Simulation summary

Compound & Symmetry & System & Method & Lowest optical phonon at the zone centre (negative if imaginary) [cm⁻¹] \\
\hline
In$_2$Al$_2$PAsSb$_2$ & Fmm2 & uniaxially strained by +2% along [100], zero transverse strain & PBEsol & 58.44 \\